First-principles data

crystal, space group, functional, volume [Å³ per atom]
LiMoF4, Cmmm, r2SCAN+U, 11.9